Formula	System	Method	Remark	Relative energy with respect to the ferroelectric Pca2_1 phase [meV per formula unit]
monoclinic (P21/c) ZrO2 with La on 12.5% of the cation sites and F on 6.25% of the anion sites	stress-free, one quasi-random Zr28La4O60F4 cell	r2SCAN	not checked against measurements	-26.8
Co:Hf0.5Zr0.5O2 in the antipolar Pbca phase, 9.38 cation% Co, with compensating V_O on 4.69% of O sites	zero stress, one Zr15Hf14Co3O61 special quasirandom structure (SQS)	r2SCAN	not checked against measurements	-11.1
tetragonal (P42/nmc) Hf0.5Zr0.5O2 doped with 18.8 at.% Ce (cation basis)	zero stress, one Hf13Zr13Ce6O64 special quasirandom structure (SQS)	r2SCAN	the same calculation in r2SCAN+rVV10 missed its lab check; the tetragonal cell is distorted, and is tetragonal only on average	8.5
Hf0.5Zr0.5O2 (Pbcn, SG 60) with titanium at 3.12% of cation sites	zero stress, one Zr16Hf15TiO64 special quasirandom structure (SQS)	HSE06 on r²SCAN+rVV10 geometries	not checked against measurements	10.0
antipolar orthorhombic (Pbca) ZrO2 with Ti on 25% of the cation sites	stress-free, one quasi-random Zr24Ti8O64 cell	r²SCAN+rVV10	not checked against measurements	-2.1
tetragonal (P42/nmc) HfO2 with La on 6.25% of the cation sites and Ta on 6.25% of the cation sites	stress-free, one quasi-random Hf28La2Ta2O64 cell	HSE06 on r²SCAN+rVV10 geometries	the same calculation in r2SCAN+rVV10 missed its lab check; the tetragonal cell is distorted, and is tetragonal only on average	38.3
La-Ta co-doped m-ZrO2 (P21/c), 12.5 cat% La and 12.5 cat% Ta	zero stress, one Zr24La4Ta4O64 special quasirandom structure (SQS)	PBEsol	not checked against measurements; the polar phase is strongly distorted	-5.9
Co:Hf0.5Zr0.5O2 in the antipolar Pbca phase, 6.25 cation% Co, with compensating V_O on 3.12% of O sites	zero stress, one Hf15Zr15Co2O62 special quasirandom structure (SQS)	r2SCAN	not checked against measurements	-10.8